Calculated properties

DFT-PBEsol run on NbSiC2 (Cm) (remark: doubtful: it includes the strain energy of another functional's geometry) finished: energy of mixing ΔE_mix (reference states: SiC and NbC, both in space group P63mc) = 391.3 meV per atom
DFT-PBE run on Nb5SiC6 (P31m) (remark: doubtful: the cell and its end members may not have kept one structure) finished: energy of mixing ΔE_mix (reference states: SiC and NbC, both in space group P63mc) = 184.9 meV per atom